| compound | space group | system | functional | remark | result |
|---|---|---|---|---|---|
| monoclinic Cd2Zn2S2SeTe | C2 | superlattice with a 1 + 1 repeat | r2SCAN | - | volume 25.3 Å³ per atom |
| tetragonal SnNiN2 | I-42d | - | WC | - | density of states within about 0.4 eV of the Fermi level 0.697 states/eV per atom |
| MgZrCo2Ni2 | P-4m2 | 2 + 2 superlattice | HISS | doubtful: the cells may be in different spin or electronic states, so their differences needn't come from the stated change | density of states within about 0.4 eV of the Fermi level 0.334 states/eV per atom; spin polarisation near the Fermi level 5.22 %; largest spin moment on one atom 1.611 μB |
| YLuBi2O8 | P-1 | 2 + 2 superlattice | HSE06 | - | volume 12.9 Å³ per atom |
| cubic CrMn | Pm-3m | superlattice with a 1 + 1 repeat | PBEsol | - | density of states within about 0.4 eV of the Fermi level 1.569 states/eV per atom; spin polarisation near the Fermi level 10.39 %; largest spin moment on one atom 0.386 μB |
| orthorhombic PdNiCo2Hf4 | Pmm2 | superlattice with a 1 + 1 repeat | PBEsol | - | density of states within about 0.4 eV of the Fermi level 0.724 states/eV per atom |
| trigonal ZnAuLa2SiGe | P3m1 | superlattice with a 2 + 2 repeat | PBEsol | - | formation energy -0.77 eV per atom |
| BaSrCaMgCd2Sb2As2 | Cm | 2 + 2 superlattice | r2SCAN | - | volume 28.9 Å³ per atom |
| orthorhombic Cu2AgI2Br2 | Cmm2 | superlattice with a 1 + 1 repeat | r2SCAN | - | density 5.175 g/cm³; mean distance to the nearest neighbour 2.512 Å; lattice constant a 8.040 Å; lattice constant b 8.275 Å; lattice constant c 6.256 Å; mean distance from I to its 3 nearest neighbours 2.642 Å |
| rhombohedral CdCu2AuSc4 | R-3m | - | optPBE-vdW | - | density of states within about 0.4 eV of the Fermi level 0.932 states/eV per atom |
| orthorhombic GaAlCo2Ge2 | Pmc21 | superlattice with a 1 + 1 repeat | BEEF-vdW | - | volume 14.9 Å³ per atom |
| gallium selenide (GaSe) | - | two-dimensional structure, 2L, θ = 0°, Se aligned over a deeper Se atom | r2SCAN+D4 | - | calculated smallest direct gap 1.809 eV |
| cubic Ag4FeHf | F-43m | - | AM05 | - | calculated band gap 0.00 eV |
| orthorhombic GaAlPdLa | Amm2 | superlattice with a 1 + 1 repeat | BLYP | doubtful: it includes the strain energy of another functional's geometry | formation energy -0.75 eV per atom |
| orthorhombic MoNbAs2 | Imm2 | superlattice with a 1 + 1 repeat | LAK | - | formation energy -0.44 eV per atom |
| tetragonal InAuHf2 | I4/mmm | - | rVV10 | - | density of states within about 0.4 eV of the Fermi level 0.856 states/eV per atom |